According to r2SCAN+rVV10, Pd2SeS (P42/mcm) has a theoretical density of 6.71 g cm⁻³, a decomposition energy (negative if stable) of 49 meV atom⁻¹, an E_coh of 4.05 eV atom⁻¹ and a DOS at the Fermi level of 0.14 per eV per atom.
At the r2SCAN+rVV10 level, TiP3N6 (P1) shows a theoretical density of 3.42 g cm⁻³, a decomposition energy (negative if stable) of 40 meV atom⁻¹ and an E_coh of 5.20 eV atom⁻¹.
According to r²SCAN, tetragonal Co5Pd3 (P4/mmm, tetragonal) has a theoretical density of 10.18 g cm⁻³, a decomposition energy (negative if stable) of 10 meV atom⁻¹ and an E_coh of 4.50 eV atom⁻¹.
According to r²SCAN, orthorhombic SrTcO3 (Pnma, orthorhombic) has a theoretical density of 6.27 g cm⁻³, a decomposition energy (negative if stable) of -61 meV atom⁻¹ and an E_coh of 5.74 eV atom⁻¹.
According to r2SCAN+U, monoclinic BaNi2HfO6 (C2/m, monoclinic) has a theoretical density of 7.32 g cm⁻³ and a decomposition energy (negative if stable) of 54 meV atom⁻¹.
According to r2SCAN+rVV10, trigonal PdCu2Bi (P3, trigonal) has a theoretical density of 10.86 g cm⁻³, a decomposition energy (negative if stable) of 25 meV atom⁻¹, an E_coh of 3.94 eV atom⁻¹ and a DOS at the Fermi level of 0.37 per eV per atom.
At the r²SCAN level, trigonal Sr3AuPO2 (P3m1, trigonal) shows a theoretical density of 5.67 g cm⁻³, a decomposition energy (negative if stable) of 84 meV atom⁻¹, an E_coh of 4.62 eV atom⁻¹ and a DOS at the Fermi level of 0.05 per eV per atom.
At the r²SCAN level, monoclinic Sr2AlS3 (Cm, monoclinic) shows a theoretical density of 3.05 g cm⁻³, a decomposition energy (negative if stable) of 123 meV atom⁻¹ and an E_coh of 4.58 eV atom⁻¹.
According to r²SCAN, rhombohedral KAl2Sb2O6F (R32, rhombohedral) has a theoretical density of 3.53 g cm⁻³ and an E_coh of 4.96 eV atom⁻¹.
According to GGA-PBEsol, orthorhombic Zr12Co4C11N (Pmmm, orthorhombic) has a theoretical density of 6.90 g cm⁻³, a decomposition energy (negative if stable) of 65 meV atom⁻¹ and a DOS at the Fermi level of 0.32 per eV per atom.
At the r²SCAN level, hexagonal MoRu7 (P-6m2, hexagonal) shows a theoretical density of 12.15 g cm⁻³, a decomposition energy (negative if stable) of -11 meV atom⁻¹, an E_coh of 6.25 eV atom⁻¹ and a DOS at the Fermi level of 0.75 per eV per atom.
At the r²SCAN level, monoclinic HfTcO4 (P2/c, monoclinic) shows a theoretical density of 8.08 g cm⁻³, a decomposition energy (negative if stable) of 69 meV atom⁻¹ and an E_coh of 6.66 eV atom⁻¹.